Computed values

Crystal; Symmetry; Functional; Volume [A^3/atom]
MgCd2ZnS4; Cm; r2SCAN meta-GGA; 23.2